Simulation summary

compound, space group, functional, ΔE_mix vs. Fd-3m Ge and Fd-3m Sn [meV per atom]
zinc-blende Sn0.5Ge0.5, -, GFN1-xTB (tight binding), -189.8
SnGe3, P-4m2, GFN1-xTB (tight binding), -144.6